formula	case	method	remark	result
surface reaction Rh(CH2CHCH2)(CO)2* → Rh(CH2CHCH)(CO)2* + H* on the Si-terminated MnP-type RhSi(011) surface (axes b < a < c)	-	harmonic transition-state theory on RPBE//rev-vdW-DF2	a lower path, on which other bonds change too, may exist	log10 of the rate constant of the forward reaction in s⁻¹ at 200 °C 2.7; log10 of the rate constant of the forward reaction in s⁻¹ at 300 °C 4.7; log10 of the rate constant of the forward reaction in s⁻¹ at 400 °C 6.1; log10 of the reverse rate constant in s⁻¹ at 300 °C, per site at unit coverages 3.3; log10 of the reactive sticking coefficient at 300 °C -6.3
the reaction CH* → C* + H* on Al/Rh-terminated RhAl(110)	-	harmonic transition-state theory on rev-vdW-DF2	this method missed its lab check on barriers	log10 of the rate constant of the forward reaction in s⁻¹ at 200 °C -0.8; log10 of the rate constant of the forward reaction in s⁻¹ at 300 °C 1.6; log10 of the rate constant of the forward reaction in s⁻¹ at 400 °C 3.4; log10 of the reverse rate constant in s⁻¹ at 300 °C, per site at unit coverages 5.7
loss of one F atom from adsorbed SiF2I to the surface, forming SiFI* and F*, on Si-terminated WSi2(112) in the tetragonal phase	-	harmonic transition-state theory on RPBE//rev-vdW-DF2	-	log10 of the rate constant of the forward reaction in s⁻¹ at 200 °C 5.4; log10 of the rate constant of the forward reaction in s⁻¹ at 300 °C 6.5; log10 of the rate constant of the forward reaction in s⁻¹ at 400 °C 7.4; log10 of the reverse rate constant in s⁻¹ at 300 °C, per site at unit coverages 5.6
the reaction Al(C2H5)3Cl* → Al(C2H5)3* + Cl* on Al-terminated γ-TiAl(110)	-	harmonic transition-state theory on RPBE//rev-vdW-DF2	only an estimate, as no saddle converged	log10 of the rate constant of the forward reaction in s⁻¹ at 200 °C 5.9; log10 of the rate constant of the forward reaction in s⁻¹ at 300 °C 7.1; log10 of the rate constant of the forward reaction in s⁻¹ at 400 °C 8.0; log10 of the reverse rate constant in s⁻¹ at 300 °C, per site at unit coverages 10.8
*NH2NH → *NH2N + *H over Mo(110)	-	harmonic transition-state theory on RPBE//rev-vdW-DF2	-	log10 of the rate constant of the forward reaction in s⁻¹ at 200 °C 3.7; log10 of the rate constant of the forward reaction in s⁻¹ at 300 °C 5.4; log10 of the rate constant of the forward reaction in s⁻¹ at 400 °C 6.6; log10 of the reverse rate constant in s⁻¹ at 300 °C, per site at unit coverages -1.2
reaction CCCCC* → CCC* + C2* on Ru/Si-terminated CsCl-type RuSi(110)	-	harmonic transition-state theory on optB88-vdW//rev-vdW-DF2	the same calculation in rev-vdW-DF2 missed its lab check on barriers; the surface itself rearranges	log10 of the rate constant of the forward reaction in s⁻¹ at 200 °C -2.2; log10 of the rate constant of the forward reaction in s⁻¹ at 300 °C 0.3; log10 of the rate constant of the forward reaction in s⁻¹ at 400 °C 2.1; log10 of the reverse rate constant in s⁻¹ at 300 °C, per site at unit coverages 3.4
the reaction Al(CH3)3* → Al(CH3)2* + CH3* on Al/Sc-terminated Al3Sc(111) precovered with 8.6 Cl per nm²	1.16 nm² cell	harmonic transition-state theory on optB88-vdW//rev-vdW-DF2	the same calculation in rev-vdW-DF2 missed its lab check on clean surfaces' barriers; may be too fast, as any rise to the separated fragments isn't counted	log10 of the rate constant of the forward reaction in s⁻¹ at 200 °C -2.2; log10 of the rate constant of the forward reaction in s⁻¹ at 300 °C 0.0; log10 of the rate constant of the forward reaction in s⁻¹ at 400 °C 1.6; base-10 logarithm of the reaction probability per incident gas molecule at 300 °C, if not blocked by the layer -11.6
*NBN → *BN + *N over Ru(0001)	-	harmonic transition-state theory on r2SCAN+rVV10//rev-vdW-DF2	the same calculation in rev-vdW-DF2 missed its lab check on barriers	log10 of the rate constant of the forward reaction in s⁻¹ at 200 °C -0.1; log10 of the rate constant of the forward reaction in s⁻¹ at 300 °C 2.2; log10 of the rate constant of the forward reaction in s⁻¹ at 400 °C 3.9; log10 of the reverse rate constant in s⁻¹ at 300 °C, per site at unit coverages -2.0
dissociation of adsorbed HN(CH3)2 into adsorbed N(CH3)2 and H on Mo/N-terminated β-Mo2N(001)	-	harmonic transition-state theory on RPBE//rev-vdW-DF2	-	log10 of the rate constant of the forward reaction in s⁻¹ at 200 °C 2.8; log10 of the rate constant of the forward reaction in s⁻¹ at 300 °C 4.7; log10 of the rate constant of the forward reaction in s⁻¹ at 400 °C 6.0; log10 of the reverse rate constant in s⁻¹ at 300 °C, per site at unit coverages 4.6; log10 of the reactive sticking coefficient at 300 °C -8.4
MoSi2(10-11) surface reaction HCN* → CN* + H* (hexagonal crystal structure, Si-terminated slab)	-	harmonic transition-state theory on rev-vdW-DF2	this method missed its lab check on barriers; the surface itself rearranges; no saddle, as the path falls straight to the products	log10 of the rate constant of the forward reaction in s⁻¹ at 200 °C 2.3; log10 of the rate constant of the forward reaction in s⁻¹ at 300 °C 4.5; log10 of the rate constant of the forward reaction in s⁻¹ at 400 °C 6.1; log10 of the reverse rate constant in s⁻¹ at 300 °C, per site at unit coverages 5.8; log10 of the reactive sticking coefficient at 300 °C 0.0
reaction Cu(vtms)* → Cu* + vtms* on Al-terminated θ-CuAl2(001)	vtms: vinyltrimethylsilane, SiC5H12	harmonic transition-state theory on rev-vdW-DF2	this method missed its lab check on barriers; the saddle has no imaginary mode on a rigid slab; the surface itself rearranges	log10 of the rate constant of the forward reaction in s⁻¹ at 200 °C 8.6; log10 of the rate constant of the forward reaction in s⁻¹ at 300 °C 9.1; log10 of the rate constant of the forward reaction in s⁻¹ at 400 °C 9.5
the reaction SiBr2I* → SiBrI* + Br* on Si-terminated TaSi2(10-12)	-	harmonic transition-state theory on RPBE//rev-vdW-DF2	-	log10 of the rate constant of the forward reaction in s⁻¹ at 200 °C 9.7; log10 of the rate constant of the forward reaction in s⁻¹ at 300 °C 10.2; log10 of the rate constant of the forward reaction in s⁻¹ at 400 °C 10.6; log10 of the reverse rate constant in s⁻¹ at 300 °C, per site at unit coverages 8.6
the reaction PH* → H* + P* on Al/Ir-terminated IrAl(110)	-	harmonic transition-state theory on RPBE//rev-vdW-DF2	the saddle is mainly another motion than the bond's breaking	log10 of the rate constant of the forward reaction in s⁻¹ at 200 °C 7.8; log10 of the rate constant of the forward reaction in s⁻¹ at 300 °C 8.8; log10 of the rate constant of the forward reaction in s⁻¹ at 400 °C 9.5; log10 of the reverse rate constant in s⁻¹ at 300 °C, per site at unit coverages 3.5
*CF3C(O)2CC(CF3)O → *CF3C(O)CC(CF3)O + *O over Rh(211)	-	harmonic transition-state theory on rev-vdW-DF2	this method missed its lab check on barriers	log10 of the rate constant of the forward reaction in s⁻¹ at 200 °C 9.5; log10 of the rate constant of the forward reaction in s⁻¹ at 300 °C 10.2; log10 of the rate constant of the forward reaction in s⁻¹ at 400 °C 10.7; log10 of the reverse rate constant in s⁻¹ at 300 °C, per site at unit coverages 3.5
the reaction CH3* → CH2* + H* on Si-terminated CoSi2(111)	-	harmonic transition-state theory on RPBE//rev-vdW-DF2	-	log10 of the rate constant of the forward reaction in s⁻¹ at 200 °C 4.7; log10 of the rate constant of the forward reaction in s⁻¹ at 300 °C 6.1; log10 of the rate constant of the forward reaction in s⁻¹ at 400 °C 7.0; log10 of the reverse rate constant in s⁻¹ at 300 °C, per site at unit coverages 9.4
the reaction CH3NH* → CH3N* + H* on Ni(111)	-	harmonic transition-state theory on optB88-vdW//rev-vdW-DF2	the same calculation in rev-vdW-DF2 missed its lab check on barriers	log10 of the rate constant of the forward reaction in s⁻¹ at 200 °C 8.0; log10 of the rate constant of the forward reaction in s⁻¹ at 300 °C 9.0; log10 of the rate constant of the forward reaction in s⁻¹ at 400 °C 9.7; log10 of the reverse rate constant in s⁻¹ at 300 °C, per site at unit coverages 3.5
reaction Cu(hfac)* + O* → Cu* + CF3C(O)2CHC(CF3)O* on Cu(111)	hfac: hexafluoroacetylacetonate	harmonic transition-state theory on RPBE//rev-vdW-DF2	the saddle is only one stage's, and another may be higher; DFT didn't follow the whole path	log10 of the forward rate constant in site⁻¹ s⁻¹ at 200 °C and unit coverages -3.7; log10 of the forward rate constant in site⁻¹ s⁻¹ at 300 °C and unit coverages -1.1; log10 of the forward rate constant in site⁻¹ s⁻¹ at 400 °C and unit coverages 0.8; log10 of the reverse rate constant in s⁻¹ at 300 °C, per site at unit coverages 12.1
SiHBr2_ad → SiHBr_ad + Br_ad on TiSi2(021) (C49 phase, Si termination, axes b > c > a)	-	harmonic transition-state theory on r2SCAN+rVV10//rev-vdW-DF2	the same calculation in rev-vdW-DF2 missed its lab check on barriers; the surface itself rearranges; no saddle, as the path falls straight to the products	log10 of the rate constant of the forward reaction in s⁻¹ at 200 °C 10.4; log10 of the rate constant of the forward reaction in s⁻¹ at 300 °C 10.7; log10 of the rate constant of the forward reaction in s⁻¹ at 400 °C 11.0; log10 of the reverse rate constant in s⁻¹ at 300 °C, per site at unit coverages 4.5
the reaction H2* → 2 H* on Ir(111) precovered with 9.7 O per nm²	1.03 nm² cell	harmonic transition-state theory on r2SCAN+rVV10//rev-vdW-DF2	the same calculation in rev-vdW-DF2 missed its lab check on clean surfaces' barriers; the barrier may be too high, as the path starts above the reactants' lowest state; a stray imaginary mode, so a lower structure may lie near; the layer rearranges into a higher form than its reference, and a lower one may exist; the search may have missed a lower arrangement of the layer; DFT didn't follow the whole path	log10 of the rate constant of the forward reaction in s⁻¹ at 200 °C 8.4; log10 of the rate constant of the forward reaction in s⁻¹ at 300 °C 9.0; log10 of the rate constant of the forward reaction in s⁻¹ at 400 °C 9.5; base-10 logarithm of the reaction probability per incident gas molecule at 300 °C, if not blocked by the layer -2.6
H atom transfer from adsorbed AlH2 to the Al-terminated RuAl(100) surface, leaving AlH*	-	harmonic transition-state theory on RPBE//rev-vdW-DF2	-	log10 of the rate constant of the forward reaction in s⁻¹ at 200 °C 4.0; log10 of the rate constant of the forward reaction in s⁻¹ at 300 °C 5.6; log10 of the rate constant of the forward reaction in s⁻¹ at 400 °C 6.7; log10 of the reverse rate constant in s⁻¹ at 300 °C, per site at unit coverages 8.7
the reaction Ti(C2H5)CpCl2* → TiCpCl2* + C2H5* on Al-terminated Al3Ti(110)	-	harmonic transition-state theory on RPBE//rev-vdW-DF2	a bond is so stretched that an adsorbate may be little more than its pieces; the barrier may be far too high, as the path may not begin at the reactant's lowest pose	log10 of the rate constant of the forward reaction in s⁻¹ at 200 °C 8.1; log10 of the rate constant of the forward reaction in s⁻¹ at 300 °C 9.0; log10 of the rate constant of the forward reaction in s⁻¹ at 400 °C 9.5
dissociation of adsorbed AlH(CH3)2F into adsorbed AlH(CH3)F and CH3 on the Al-terminated Al3Ta(110) surface	-	harmonic transition-state theory on r2SCAN+rVV10//rev-vdW-DF2	the same calculation in rev-vdW-DF2 missed its lab check on barriers	log10 of the rate constant of the forward reaction in s⁻¹ at 200 °C 3.5; log10 of the rate constant of the forward reaction in s⁻¹ at 300 °C 4.9; log10 of the rate constant of the forward reaction in s⁻¹ at 400 °C 5.9; log10 of the reverse rate constant in s⁻¹ at 300 °C, per site at unit coverages 3.4
H atom transfer from adsorbed Mo(OH) to the Si-terminated Mo3Si(110) surface, leaving MoO*	-	harmonic transition-state theory on r2SCAN+rVV10//rev-vdW-DF2	the same calculation in rev-vdW-DF2 missed its lab check on barriers; the barrier may be too low, as DFT didn't follow the whole path	log10 of the rate constant of the forward reaction in s⁻¹ at 200 °C -2.3; log10 of the rate constant of the forward reaction in s⁻¹ at 300 °C 0.2; log10 of the rate constant of the forward reaction in s⁻¹ at 400 °C 2.0; log10 of the reverse rate constant in s⁻¹ at 300 °C, per site at unit coverages 1.1
Al(CH3)3_ads + WF6_ads → Al(CH3)3F_ads + WF5_ads over W(110)	-	harmonic transition-state theory on r2SCAN+rVV10//rev-vdW-DF2	the same calculation in rev-vdW-DF2 missed its lab check on barriers; an adsorbed state has a lower form, perhaps behind a barrier; no saddle, as the path falls straight to the products; further bonds break past the saddle	log10 of the forward rate constant in site⁻¹ s⁻¹ at 200 °C and unit coverages 13.0; log10 of the forward rate constant in site⁻¹ s⁻¹ at 300 °C and unit coverages 13.1; log10 of the forward rate constant in site⁻¹ s⁻¹ at 400 °C and unit coverages 13.1
CH2OH* dissociation to CHOH* + H* over ε-TaN(10-11) with N termination	-	harmonic transition-state theory on rev-vdW-DF2	this method missed its lab check on barriers	log10 of the rate constant of the forward reaction in s⁻¹ at 200 °C 5.3; log10 of the rate constant of the forward reaction in s⁻¹ at 300 °C 6.6; log10 of the rate constant of the forward reaction in s⁻¹ at 400 °C 7.6; log10 of the reverse rate constant in s⁻¹ at 300 °C, per site at unit coverages 1.0
the reaction NH2* → NH* + H* on Si-terminated NbSi2(10-12)	-	harmonic transition-state theory on rev-vdW-DF2	this method missed its lab check on barriers; the surface itself rearranges	log10 of the rate constant of the forward reaction in s⁻¹ at 200 °C 1.2; log10 of the rate constant of the forward reaction in s⁻¹ at 300 °C 3.3; log10 of the rate constant of the forward reaction in s⁻¹ at 400 °C 4.7; log10 of the reverse rate constant in s⁻¹ at 300 °C, per site at unit coverages 0.5
CH3C(CH)CH2* → CH3C(CH)CH* + H* on Al/Ni-terminated NiAl(110)	-	harmonic transition-state theory on RPBE//rev-vdW-DF2	-	log10 of the rate constant of the forward reaction in s⁻¹ at 200 °C 7.4; log10 of the rate constant of the forward reaction in s⁻¹ at 300 °C 8.4; log10 of the rate constant of the forward reaction in s⁻¹ at 400 °C 9.2; log10 of the reverse rate constant in s⁻¹ at 300 °C, per site at unit coverages 8.5
NiSi(010) surface step CH3CH2CH2(ad) → CH3CHCH2(ad) + H(ad) (Ni/Si-terminated, cell edges b < a < c)	-	harmonic transition-state theory on optB88-vdW//rev-vdW-DF2	the same calculation in rev-vdW-DF2 missed its lab check on barriers	log10 of the rate constant of the forward reaction in s⁻¹ at 200 °C 1.7; log10 of the rate constant of the forward reaction in s⁻¹ at 300 °C 3.8; log10 of the rate constant of the forward reaction in s⁻¹ at 400 °C 5.2; log10 of the reverse rate constant in s⁻¹ at 300 °C, per site at unit coverages -0.1